Computed values

When monoclinic lutetium tantalum selenide LuTaSe4 in P2/c (-3% [010] uniaxial strain, lateral dimensions fixed) is calculated with hybrid DFT (HSE06) (remark: without LO-TO splitting), the top optical phonon is 280 cm⁻¹.
When TiS in P63/mmc (-2.4% biaxial strain in the (10-10) plane, other dimensions held) is calculated with DFT (PBEsol) (remark: without LO-TO splitting), the top optical phonon is 397 cm⁻¹.
When cubic CaPdAu4 intermetallic in F-43m is calculated with hybrid DFT (HSE06) (remark: without LO-TO splitting), the top optical phonon is 222 cm⁻¹.
When A15 Cr3Pt (under 3 GPa) is calculated with DFT (r2SCAN) (remark: without LO-TO splitting), the top optical phonon is 262 cm⁻¹.
When cubic barium thorium fluoride BaThF6 in Fm-3m is calculated with hybrid DFT (HSE06) (remark: without LO-TO splitting), the top optical phonon is 549 cm⁻¹.
We ran DFT (PBEsol) on cubic MgRh2In intermetallic in Fm-3m (remark: without LO-TO splitting) and found that its top optical phonon is 287 cm⁻¹.
We ran r2SCAN+D3(BJ) on triclinic CuAgAl2C2O2Cl8 in P1 (under uniaxial strain of +1.5% in the [010] direction) (remark: without LO-TO splitting) and found that its top optical phonon is 2200 cm⁻¹.
We ran DFT (PBEsol) on Cs2KZrOH5 in I4mm (remark: without LO-TO splitting) and found that its top optical phonon is 1444 cm⁻¹.
We ran DFT (PBEsol) on hexagonal TiAuAl intermetallic in P-62m (remark: without LO-TO splitting) and found that its top optical phonon is 317 cm⁻¹.
We ran DFT (PBEsol) on MoCu4Al3 in P4/mmm (remark: without LO-TO splitting) and found that its top optical phonon is 363 cm⁻¹.
When rhombohedral Ta4Mo intermetallic in R-3m (under uniaxial strain of +1.5% in the [11-20] direction) is calculated with SevenNet-l3i5 (machine-learned potential) (remark: without LO-TO splitting), the top optical phonon is 170 cm⁻¹.
When monoclinic Cd4STe3 in Cm is calculated with PET-OMat-S (machine-learned potential) (remark: without LO-TO splitting), the top optical phonon is 241 cm⁻¹.
We ran DFT (r2SCAN) on rhombohedral sodium lithium rhodium chloride Na2LiRhCl6 in R3 (under uniaxial strain of +1.6% in the [0001] direction) (remark: without LO-TO splitting) and found that its top optical phonon is 323 cm⁻¹.
We ran r2SCAN+D3(BJ) on tetragonal Bi3S3O2 in I4/mmm (+1.6% biaxial strain parallel to (001)) (remark: without LO-TO splitting) and found that its top optical phonon is 526 cm⁻¹.
When monoclinic SbFeO3 in Pm is calculated with hybrid DFT (HSE06) (remark: not the ground state; without LO-TO splitting), the top optical phonon is 672 cm⁻¹.
When rhombohedral gallium carbide Ga4C3 in R-3m (+1.6% biaxial strain parallel to (0001)) is calculated with DFT (r2SCAN) (remark: without LO-TO splitting), the top optical phonon is 689 cm⁻¹.
When orthorhombic Hf2N2S in Immm is calculated with DFT (r2SCAN) (remark: without LO-TO splitting), the top optical phonon is 688 cm⁻¹.
We ran DFT (PBEsol) on orthorhombic sodium palladium oxide Na2Pd3O4 in Immm (remark: without LO-TO splitting) and found that its top optical phonon is 567 cm⁻¹.
When NbPdAl in P63/mmc is calculated with DFT (PBEsol) (remark: without LO-TO splitting), the top optical phonon is 310 cm⁻¹.
When monoclinic rubidium calcium thorium oxide Rb2CaThO4 in P2/m is calculated with MACE-MPA-0 (machine-learned potential) (remark: without LO-TO splitting), the top optical phonon is 495 cm⁻¹.
We ran PET-MAD-S 1.6 (machine-learned potential) on rhombohedral In5N2P2As in R3m (+2.4% biaxial strain parallel to (0001)) (remark: without LO-TO splitting) and found that its top optical phonon is 538 cm⁻¹.
We ran DFT (r2SCAN) on tetragonal strontium copper tin silicide SrCuSn2Si in I4mm (same cell size and shape as SrPtSn2Si) (remark: without LO-TO splitting) and found that its top optical phonon is 306 cm⁻¹.
We ran HSE06+D3(BJ) on triclinic SbPO2F6 in P-1 (remark: without LO-TO splitting) and found that its top optical phonon is 1238 cm⁻¹.
When trigonal InAl2NAs2 in P3m1 is calculated with vdW-DF3-opt2 (remark: without LO-TO splitting), the top optical phonon is 664 cm⁻¹.